Compound	Case	Functional	Remark	Result
interstitial O near the interface of amorphous Al2O3 on amorphous InGaZn4O7	0.1 Å into the amorphous Al2O3 from interface 1, bonded to 2 O at charge +2, bonded to 2 Al + 3 Zn at charge -2	hybrid DFT (HSE06)	one site in one model; its depth differs with its charge; this method missed its lab check	isotropic hyperfine coupling constant A_iso of the 17O nucleus with the most spin density, charge state +1 -52.7 MHz
extra O atom at an interstitial site near the amorphous HfO2/amorphous In2O3 interface	distance to interface 2 = 5.0 Å, in a-In2O3, local coordination 2 In + 1 O at q = +2, 3 In at q = -2	hybrid DFT (HSE06)	one site in one model; this method missed its lab check	isotropic hyperfine coupling constant A_iso of the 17O nucleus with the most spin density, charge state -1 -45.5 MHz
dangling bond on a Si atom back-bonded to three Si atoms, with O added, near the interface between HfSiO4 and Si(001)	0.6 Å inside the Si from interface 2, where its bottom (001) surface meets HfSiO4	hybrid DFT (HSE06)	one site in one model; the defect moves or rebonds away from this site; this method missed its lab check	isotropic hyperfine coupling constant A_iso of the 17O nucleus with the most spin density, charge state 0 -18.8 MHz
interstitial O near the interface of amorphous Al2O3 on bixbyite In2O3(001)	5.0 Å into the amorphous Al2O3 from interface 1, bonded to 2 Al + 1 O at charge 0, bonded to 3 Al at charge -2	hybrid DFT (HSE06)	one site in one model; its depth differs with its charge; this method missed its lab check	isotropic hyperfine coupling constant A_iso of the 17O nucleus with the most spin density, charge state -1 -47.1 MHz
extra O atom at an interstitial site near the amorphous ZrO2/amorphous Al2O3 interface	distance to interface 1 = 4.9 Å, in a-Al2O3, local coordination 2 Al + 1 O at q = +2, 4 Al at q = -2	hybrid DFT (HSE06)	one site in one model; this method missed its lab check	isotropic hyperfine coupling constant A_iso of the 17O nucleus with the most spin density, charge state -1 -82.5 MHz
In_Si near the a-SiO2/a-InGaZnO4 interface	layer: amorphous SiO2, distance from interface 2: 0.3 Å, bonded atoms: 4 O	hybrid DFT (HSE06)	one site in one model; this method missed its lab check	isotropic hyperfine coupling constant A_iso of the 17O nucleus with the most spin density, charge state 0 -57.2 MHz